First-principles data

Compound  Symmetry  System  Method  Remark  Principal ³³S hyperfine value (smallest in size) [MHz]  Principal ³³S hyperfine value (middle in size) [MHz]  Principal ³³S hyperfine value (largest in size) [MHz]
4H-SiC  P6₃mc  S-S pair (S(C)–S(C)), 4H polytype, charge +1, spin 1/2, on the hexagonal site of C and the quasi-cubic site of C, about Cs symmetry, nucleus: S with 4 Si at 2.12 to 2.29 Å, part of the defect, 2.29 Å from the atom with the most spin  HSE06  the isotropic part lacks core polarization  45.8  45.9  48.8
monoclinic HfO₂  P2₁/c  S-Sr pair (S(O)–Sr(Hf)), charge -1, spin 1/2, on the O site with 3 Hf at a mean 2.08 Å, about C1 symmetry, nucleus: S with 2 O at 2.33 to 2.56 Å, 3 Hf at 2.44 to 2.73 Å and 1 Sr at 2.92 Å, part of the defect and with the most spin  HSE06  this charge is never the stable one; the isotropic part lacks core polarization  -30.4  -30.9  154